DFT results

non-crystalline SiO2 carrying 4.1 OH per nm² of surface, O atom (in a molecule with no bond to the surface; bonded to H and O; donating an H bond to O; one of 2 alike) of intact adsorbed H2O2, at a coverage of 0.69/nm² / r2SCAN on r2SCAN+rVV10 geometries (remark: one small patch, and a learned potential made the glass; the surface is metastable, as it has a lower form; less sure, as electrons probably drifted into a level that the hole pulls down) / Q_Bader of O (final state, incl. core-hole charge) -0.40 e / screening electrons gained by the adsorbate with the core hole (Bader count, which overstates charge transfer) 0.18